{"compound": "hexagonal GdSH", "space_group": "P-6m2", "method": "r2SCAN", "remark": "without LO-TO splitting", "highest optical phonon frequency at Γ [cm^-1]": 1183}
{"compound": "monoclinic Pt2Ta2S6TeSe", "space_group": "Cm", "method": "vdW-DF", "density of electronic states g(E) within roughly 0.4 eV on either side of the Fermi level [states/eV per atom]": 0.363}
{"compound": "TaRuCo", "space_group": "P63/mmc", "method": "PET-OMat-S (machine-learned potential)", "cell volume per atom [Å3/atom]": 13.9}
{"compound": "trigonal SnCuF6", "space_group": "P-31c", "method": "SevenNet-l3i5 (machine-learned potential)", "lowest zone-center optical phonon frequency (negative if imaginary) [cm^-1]": -47.75}
{"compound": "orthorhombic WLaO4", "space_group": "Cmmm", "method": "MACE-MPA-0 (machine-learned potential)", "G_Hill [GPa]": 49.06, "E_Hill [GPa]": 132.5, "νH": 0.350, "speed of sound (longitudinal, polycrystalline) [km/s]": 5.469, "S-wave velocity of the polycrystalline material [km/s]": 2.626, "Debye temperature ΘD from the average sound velocity [K]": 356.1}
{"compound": "tetragonal Al5Ni2Mn", "space_group": "I4/mmm", "method": "SCAN", "cell volume per atom [Å3/atom]": 13.0}
{"compound": "rhombohedral Li5HF4", "space_group": "R-3m", "system": "under biaxial strain of +4.5% in the (0001) plane", "method": "SG4", "CBM effective mass [m_0]": 0.74}
{"compound": "SiSeS", "space_group": "P4/mbm", "method": "mBEEF", "formation enthalpy [eV/atom]": 0.50}
{"compound": "trigonal NiTe2O6F2", "space_group": "P-3", "method": "rev-vdW-DF2", "formation enthalpy [eV/atom]": -1.03}
{"compound": "monoclinic In3AuPd", "space_group": "P2/m", "method": "N12", "density of electronic states g(E) within roughly 0.2 eV on either side of the Fermi level [states/eV per atom]": 0.294}
{"compound": "tetragonal CoOsCaC2", "space_group": "I-4m2", "method": "PET-OMat-S (machine-learned potential)", "cell volume per atom [Å3/atom]": 13.3}
{"compound": "Hg3ZnSe3Te", "space_group": "Pm", "system": "on the lattice of Cd3ZnSe3Te", "method": "PBEsol", "calculated electronic band gap [eV]": 0.00}
{"compound": "orthorhombic MoW3Nb", "space_group": "Fmm2", "system": "at a pressure of 8 GPa", "method": "r2SCAN", "calculated electronic band gap [eV]": 0.00}
{"compound": "cubic Co6MoTi", "space_group": "Fm-3m", "method": "vdW-DF2", "νH": 0.261, "speed of sound (longitudinal, polycrystalline) [km/s]": 6.496, "S-wave velocity of the polycrystalline material [km/s]": 3.693, "Debye temperature ΘD from the average sound velocity [K]": 531.3}
{"compound": "hexagonal GaOs6Mn", "space_group": "P-6m2", "method": "r2SCAN", "cell volume per atom [Å3/atom]": 13.6}
{"compound": "HfMn2P2", "space_group": "I4/mmm", "method": "SevenNet-0 (machine-learned potential)", "formation enthalpy [eV/atom]": -0.81}
{"compound": "tetragonal CuRu2Ti3", "space_group": "I4/mmm", "system": "I4/mmm-ordered, unlike-pair fraction 56%", "method": "PET-OMAD-S (machine-learned potential)", "cell volume per atom [Å3/atom]": 14.1}
{"compound": "trigonal Bi2AcLi2Na", "space_group": "P-3m1", "method": "mBEEF", "formation enthalpy [eV/atom]": -0.77}
{"compound": "tetragonal Pt2ZrSc3", "space_group": "P4/mmm", "method": "HSE06", "calculated electronic band gap [eV]": 0.00}
{"compound": "Ge2Sn4Se5Te", "space_group": "P3m1", "system": "+4.5% shear strain between [1-100] and [11-20]", "method": "r2SCAN", "mean nearest-neighbour (NN) spacing [Å]": 2.790, "minimum distance from Te to its nearest neighbors [Å]": 2.816, "maximum distance from Te to its first-shell neighbors [Å]": 3.406}
{"compound": "trigonal Sn6GeSi5", "space_group": "P3m1", "method": "r2SCAN", "cell volume per atom [Å3/atom]": 27.4}
{"compound": "cubic SnCo2Mn", "space_group": "Fm-3m", "method": "HSE06", "density of electronic states g(E) within roughly 0.2 eV on either side of the Fermi level [states/eV per atom]": 0.562, "spin polarisation near the Fermi level [%]": -49.77, "largest local magnetic moment (spin contribution) [μB]": 3.799, "lab value": "ordered moment = 3.6 μB (L2_1, for Mn)"}
{"compound": "TiCu3Al8", "space_group": "C222", "system": "at 12 GPa", "method": "EAM (force field)", "remark": "doubtful: it relaxed to a cell whose proportions differ from the given one's by over 8%", "cell volume per atom [Å3/atom]": 14.5}
{"compound": "tetragonal Ni9CrSc2", "space_group": "P4/mmm", "system": "under uniaxial strain of +1% in the [001] direction", "method": "PBEsol+SOC", "density of electronic states g(E) within roughly 0.4 eV on either side of the Fermi level [states/eV per atom]": 0.858, "largest local magnetic moment (spin contribution) [μB]": 1.162, "largest magnitude of the atomic orbital moment μL [μB]": 0.012}